Compound  Symmetry  Theory  ΔE_f [eV per atom]
SrCu2S4  I41/a  MACE-MPA-0 (machine-learned potential)  -0.62